DFT results

- amorphous InGaZnO4 of low density (5.24 g/cm³), hydroxyl's O at interstitial H (charge +1): r2SCAN ΔSCF (remark: a learned potential made the glass; without the cell's charged background, about 0.2 eV higher per unit of positive charge; some sites aren't minima in HSE06; some sites include a lasting rearrangement of the glass) core-level O 1s binding-energy shift (relative to its element's mean in the defect-free film, mean over the 3 sites where it's bonded to 1 In and 1 Ga) 1.65 eV, core-level O 1s binding-energy shift (relative to its element's mean in the defect-free film, mean over the 3 sites where it's bonded to 1 In, 1 Ga and 1 Zn) 2.01 eV, core-level O 1s binding-energy shift (relative to its element's mean in the defect-free film, mean over the 3 sites where it's bonded to 1 In and 2 Zn) 2.08 eV
- Ca₅Hg₃ [#140], structure optimized with r2SCAN: r2SCAN + Boltzmann transport with a constant mean free path (remark: this method missed its lab check; the bands' parts of the mean Hall coefficient nearly cancel, so unequal scattering could change even its sign) ordinary weak-field Hall coefficient at 295 K (negative if electron-like) (field along a) -2.08 ×10⁻¹⁰ m³/C, ordinary weak-field Hall coefficient at 295 K (negative if electron-like) (field along c) -2.52 ×10⁻¹⁰ m³/C, ordinary weak-field Hall coefficient at 295 K (negative if electron-like) (averaged over directions) -2.23 ×10⁻¹⁰ m³/C
- free-standing ZrO₂ slab (parent phase: non-polar orthorhombic Pbcn, orientation: (110), cation layers: 4), reference cell for hkl: 5.0 × 5.6 × 5.2 Å, adsorbate loading per face: 3 H₂O per 39 Å²: r2SCAN+rVV10 (remark: not checked against measurements; the Pbcn crystal isn't quite a minimum; it may have no barrier to the lower form; only metastable) mean cation Bader charge in cation layer 1 (counted from the surface, mean of both faces) 2.69 e, mean cation Bader charge in cation layer 2 (counted from the surface, mean of both faces) 2.68 e
- W_6 on TiN(111) whose next N layer is fully replaced by F, lowest-lying isomer found, unreacted with the support: r2SCAN+rVV10 (remark: this method missed its lab check; a larger cell may hold a lower, longer shape; rests on an intact structure that is metastable against reacting with the surface; the heaped form may be barely stable, or a saddle; an idealized termination) binding energy per atom against isolated adatoms (positive if bound) 4.34 eV, energy to detach one atom as an isolated adatom 6.10 eV, energy per atom relative to the bulk metal 3.79 eV, binding energy per atom against free atoms (positive if bound) 4.56 eV, energy to split into adsorbed clusters of 4 and 2 atoms 8.27 eV, energy to split into adsorbed clusters of 3 and 3 atoms 8.81 eV
- a free-standing (100) film of 6 cation layers cut from cubic (fluorite, Fm-3m) CeO2, with 4 H2O taken up on each face per 29 Å² cell: r2SCAN+rVV10 (remark: not checked against measurements) effective coordination number in cation layer 1 (counted from the surface, mean of both faces) 8.0, effective coordination number in cation layer 2 (counted from the surface, mean of both faces) 7.9, effective coordination number in cation layer 3 (counted from the surface, mean of both faces) 8.0
- unimolecular gas-phase decomposition of SnH(OH)₃ to SnH(OH)₂ + OH: ωB97M-V//ωB97X-D3(BJ) (remark: not checked against measurements) bond dissociation energy at 0 K 3.89 eV
- asymmetric 52.2° grain boundary (3 -4 0)/(2 -11 10) (Σ75) in fcc Al: r²SCAN radius of the largest interstitial hole, to the nearest nucleus 2.25 Å
- wurtzite Al0.67Sc0.33N with Y on 8.33% of the cation sites, (0001) film at -1% biaxial strain, one quasi-random Al28Sc16Y4N48 cell, uniform polarization reversal through the layered hexagonal structure: r²SCAN (remark: not checked against measurements) switching barrier 299.2 meV per formula unit, energy of the reversed state relative to the start, with the dopants left in place 5.1 meV per formula unit
- free-standing Hf₀.₅Zr₀.₅O₂ slab (parent phase: polar orthorhombic Pca21, orientation: (111), cation layers: 3), polar axis c, Hf and Zr in alternate planes, in-plane lattice relaxed, with areas as cut, bare: HSE06 on r2SCAN+rVV10 geometries (remark: not checked against measurements) energy of the crystal that it was cut from relative to the bulk monoclinic (P21/c) phase 66.5 meV per cation, vacuum level at the polarization's positive face minus that at its negative face -1.28 eV
- GaN(0001) with its top Ga layer fully capped by OH and H₂O in a 3:1 ratio, Si atom (in C3H9Si; bonded to 3 C, and to O of the surface) of the adsorbed product of the step O-H* + SiMe3(NMe2) → O-SiMe3* + HNMe2, coverage 0.95 × 10¹⁴ cm⁻²: HSE06 ΔSCF on r2SCAN+rVV10 geometries (remark: not checked against measurements; the slab has an unscreened polarization field; the surface is metastable, as it has a lower form; the product may have lower forms) core-level Si 2p3/2 binding-energy shift (relative to Si bonded to N and 3 C in gaseous SiMe3(NMe2)) -0.55 eV
- gas-phase reaction BCl2(NHiPr) → BCl2 + NHiPr: r2SCAN-D4//PBE0-D3(BJ) (remark: not checked against measurements) bond dissociation enthalpy at 298 K 514.5 kJ/mol
- cubic indium oxide, O-site Br (BrO), most favourable atomic arrangement for each defect charge: r²SCAN (remark: not checked against measurements) lowest principal value of the elastic dipole (positive if it expands the crystal) (charge +3, Fermi level at the valence band top) 18.0 eV, middle principal value of the elastic dipole (positive if it expands the crystal) (charge +3, Fermi level at the valence band top) 21.9 eV, highest principal value of the elastic dipole (positive if it expands the crystal) (charge +3, Fermi level at the valence band top) 26.5 eV
- amorphous Ga-Zn oxide (Ga:Zn = 2:1), O atom (bonded to 3 Ga; 3.43 Å from the defect) at interstitial H (charge -1; as a hydroxyl; nearest metals Ga at 2.5 Å, Ga at 2.5 Å, Zn at 2.6 Å, Zn at 2.7 Å and Ga at 3.1 Å): HSE06 on r2SCAN geometries (remark: such values missed their lab check; a learned potential made the glass; metals trap two of the electrons, and in HSE06 such forms are almost never as stable as charge +1; includes a lasting rearrangement of the glass) quadrupole coupling C_Q of ¹⁷O 5.16 MHz
- an isolated pair of neutral Nb and Lu atoms, lowest electronic state found: scalar-relativistic r2SCAN highest occupied orbital energy (0.35 Å apart) -4.20 eV, highest occupied orbital energy (0.4 Å apart) -5.23 eV, highest occupied orbital energy (0.45 Å apart) -5.77 eV, highest occupied orbital energy (0.5 Å apart) -6.34 eV, highest occupied orbital energy (0.6 Å apart) -6.18 eV, highest occupied orbital energy (0.7 Å apart) -6.03 eV
- the reaction AlH2(N(CH3)3)* → AlH(N(CH3)3)* + H* on Ir(111): harmonic transition-state theory on r2SCAN+rVV10//rev-vdW-DF2 (remark: the same calculation in rev-vdW-DF2 missed its lab check on barriers; a bond is so stretched that an adsorbate may be little more than its pieces) log10 of the backward rate constant in s⁻¹ (300 °C, per site at unit coverages) 12.1
- reaction Mo(C6H6)(CO)3(g) + 3 N2O(g) → Mo(s) + C6H6(g) + 3 CO2(g) + 3 N2(g): CCSD(T) with measured sublimation enthalpies reaction enthalpy at 298 K -10.59 eV